At the r²SCAN+rVV10 level, rhombohedral Ni₂Bi₃ (R3̄c) shows an average volume per atom of 21.9 Å3/atom. According to r²SCAN, tetragonal Ca₂HgCdSe₄ (I4̄2m) (temperature: 300) has a c-axis lattice thermal conductivity at 300 K from the Boltzmann transport equation with r2SCAN of 0.68 W/m-K. According to r²SCAN, WMo2NiB3 (Cmcm) has a bulk modulus K of 329 GPa. At the rev-vdW-DF2 level, trigonal Sb₄PTe₇ (P3̄m1) shows a magnetic moment of 0.00 Bohr magnetons per atom. At the r²SCAN level, a (213̄0)-oriented hexagonal Y₅Co₁₉P₁₂ surface (P6̄2m) shows a specific surface energy of 2.02 J/m². At the r²SCAN with the gap of HSE06, with independent particles level, monoclinic LaCuS₂ (P2₁/c) shows a maximum principal index of refraction at λ = 1310 nm of 2.84. According to HSE, monoclinic CaSnCl₄ (C2/m) has a calculated VBM–CBM gap of 3.89 eV. According to r²SCAN, from the optical spectrum, rhombohedral Mg₅Ta₃N₈ (R3̄m) (wavelength: 633, thickness: 10) has a conduction-electron plasma energy of 3.33 eV. At the r²SCAN, from the Fermi surface level, rhombohedral Mg₄Pt₂Ag (R3̄m) shows a direction-averaged plasma frequency of 5.63 eV. According to r²SCAN, thiospinel Ni2CoS4 (Fd-3m) has a spin polarization P of the electric current (P < 0 for minority spin) of -60 %, a lowest plasma frequency ω_p along any direction of 2.69 eV, a highest Drude plasma frequency along any direction of 2.69 eV, a resistivity × mean free path (ρλ) of 23.8 10⁻¹⁶ Ω m², a ρ_0λ along the optimal transport axis of 23.8 10⁻¹⁶ Ω m² and a ρλ along the worst axis of 23.8 10⁻¹⁶ Ω m². At the r²SCAN level, orthorhombic Zr₃SiC (Cmcm) shows a r2SCAN square-wire resistivity ρ (w = 8 nm, T = 300 K, any SOC correction included) of 25.7 μΩ·cm, an electron Drude lifetime τ_D at T = 300 K from r2SCAN, with spin–orbit correction if any of 10.6 fs, an electrical resistivity due to phonon scattering at 77 K in the Ziman approximation, using r2SCAN with any correction for spin-orbit interaction of 3.57 μΩ·cm, a r2SCAN plasma frequency of 3.81 eV, a d ln ρ_e-ph/dT at T = 300 K (r2SCAN, SOC-corrected where applicable) of 0.398 % per K and a resistivity anisotropy ρ_max/ρ_min (r2SCAN, with any spin-orbit correction) of 2.80. According to strained cells' stresses (r²SCAN+rVV10), Ag2MgGeTe4 (I-4) (temperature: 600, bands: hse06, carriers: electrons, doping: 19) has a longitudinal (P-wave) modulus fed into AMSET of 62 GPa. According to r²SCAN+U, Sr2CoGe2O7 (P-421m) has a ρ of 4.57 g/cm^3 and an energy above the convex hull of competing phases of -13 meV atom⁻¹. At the HSE level, rhombohedral Gd₃YO₆ (R3̄) shows a mean free path above which phonons carry half of the heat at 300 K (Boltzmann transport, HSE06) of 105.4 nm and a four-phonon scattering fraction for heat-carrying phonons at 300 K (BTE, HSE06) of 2.7 %. According to r²SCAN, a (100)-oriented monoclinic InGaAl₂O₆ surface (C2/c) has an ionization potential of 7.61 eV. According to r²SCAN+rVV10, MgNi2Sb (Fm-3m) has a ρ of 7.75 g/cm^3, an energy above the convex hull of competing phases of 116 meV atom⁻¹, an atomisation energy per atom of 3.82 eV per atom and a density of states at the Fermi level of 0.38 per eV per atom. According to r²SCAN, trigonal CaGeN (P3̄m1) has a magnetic moment of 0.00 Bohr magnetons per atom. According to r²SCAN, monoclinic CuBTeSe (Cc) has a ΔH_f of -0.02 eV per atom. According to r²SCAN+D4, rhombohedral ScBr (R3̄m) (remark: the magnetic order is undecided) has a maximum local magnetic moment of 0.42 μ_B, a saturation magnetization of 0.19 T, a spin polarization ratio at the Fermi energy (absolute value) of 71 % and an energy advantage of parallel spin alignment over the best alternative arrangement of 1 meV per magnetic atom. At the r²SCANh level, monoclinic La₄Ga₂O₉ (P2₁/c) shows a magnetic moment of 0.00 Bohr magnetons per atom. At the r²SCAN's bands fitted to HSE06's (with spin-orbit coupling) level, rhombohedral LiGe₃SbTe₅ (R3m) shows an E_CBM − E_VBM of the bands used (HSE06+SOC) of 0.42 eV. At the r²SCAN level, trigonal Ga₄V₂O₉ (P3̄c1) shows a ρ of 5.91 g/cm^3, an energy above the convex hull of competing phases of 47 meV atom⁻¹ and an atomisation energy per atom of 5.31 eV per atom. At the r²SCAN+rVV10 level, beta-ZnMoO₄ shows a bulk modulus K of 158 GPa. According to r²SCAN, a (010)-oriented orthorhombic Sc₃As₂S surface (Immm) has a specific surface energy of 0.70 J/m². At the r²SCAN+rVV10 level, tetragonal RbInTe₂ (I4/mcm) shows a magnetic moment of 0.00 Bohr magnetons per atom. At the HSE level, Tb2PdO4 (Cmce) (remark: 4f levels left out) shows a calculated smallest valence-to-conduction band separation at the same k-point of 1.97 eV. At the r²SCAN level, a (312)-oriented cubic TiV₆Ge surface (Pm3̄) shows a specific surface energy of 2.59 J/m². According to r²SCAN, monoclinic Sc₆AsS₃ (C2/m) has a magnetic moment of 0.00 Bohr magnetons per atom. According to r²SCAN with independent particles and HSE06's gap, SrAlSiN3 (Cc) (gap: HSE06, wavelength: 589, thickness: 500) has a spread in the absorption edge across light polarizations of 0.13 eV, a linear absorption coefficient at a wavelength of 589 nm of 0.00 per μm, a photovoltaic efficiency limit for an absorber thickness of 500 nm of 0.0 %, an IPA optical dielectric constant of 4.31 and a V-number of 34.3. According to r²SCAN+U, rhodonite (MnSiO₃) has a shear modulus of 45 GPa and a Young's modulus E of 118 GPa. At the r²SCAN, from the optical spectrum level, monoclinic Sc₃AsTe₂ (C2/m) shows a conduction-electron plasma energy of 3.22 eV. At the isotropic Eliashberg theory in r²SCAN level, tetragonal Pt₂CuIn (P4/mmm) shows an isotropic Eliashberg T_c of 0.0 K.